First-principles data

PBEsol gives Ta2Co2SiGe [Pm] a formation energy of -0.19 eV/atom.
HSE06 predicts that MgHg2Zn2Te5 [No. 44] has a formation energy of -0.55 eV/atom.
LDA gives KNaNb2Se6 [No. 35] a formation energy of -0.87 eV/atom.
PBEsol predicts that Pd6Au5Cd [No. 10] has a formation energy of -0.16 eV/atom.
PBEsol gives Mo2Ag3Co3 [No. 38] a formation energy of 0.48 eV/atom.
SevenNet-l3i5 (machine-learned potential) predicts that Pt4CuZn3 [No. 139] has a formation energy of -0.51 eV/atom.
PBEsol predicts that Pd2AuCuSn4 [No. 162] has a formation energy of -0.35 eV/atom.
PET-OMat-S (machine-learned potential) gives Mg2Mn4Se4TeS [No. 8] a formation energy of -0.64 eV/atom.
PET-OMAD-S (machine-learned potential) predicts that BiSbTe3 [No. 160] has a formation energy of -0.01 eV/atom.
PET-MAD-S 1.6+D3(BJ) (machine-learned potential) predicts that Pd3Nb2S8 [No. 164] has a formation energy of -0.71 eV/atom.
r2SCAN+SOC gives Ti2AlSi2 [No. 71] a formation energy of -0.60 eV/atom.
PBEsol predicts that Na2Li2SeTe [P4mm] has a formation energy of -1.07 eV/atom.
LDA predicts that WCo2Ni [No. 123] has a formation energy of -0.13 eV/atom.
PET-MAD-S 1.6 (machine-learned potential) predicts that RbLiAg2Te2 [No. 164] has a formation energy of -0.71 eV/atom.
HSE06 predicts that V3Pd2Pt [No. 123] has a formation energy of -0.38 eV/atom.
rVV10 gives In4Te2SeS [R3m] a formation energy of -0.39 eV/atom.
rev-vdW-DF2 gives Mn2CrSe6 [No. 12] a formation energy of -0.46 eV/atom.
rVV10 predicts that Nb3Pt3Ge2Si [No. 189] (remark: doubtful: it includes the strain energy of another functional's geometry) has a formation energy of -0.42 eV/atom.
MACE-MPA-0 (machine-learned potential) gives Zn2GaMg [No. 51] a formation energy of -0.06 eV/atom.
MACE-MPA-0 (machine-learned potential) predicts that Ti6Ga2C [Fm-3m] has a formation energy of -0.51 eV/atom.
MACE-MPA-0 (machine-learned potential) predicts that MgLa3Mn [Pm-3m] has a formation energy of 0.07 eV/atom.
PBEsol predicts that Sc5RhCu4 [No. 123] has a formation energy of -0.41 eV/atom.
PBEsol gives Ba3MnO4 [No. 167] a formation energy of -2.34 eV/atom.
rev-vdW-DF2 gives WMoSe4 [No. 35] a formation energy of -0.61 eV/atom.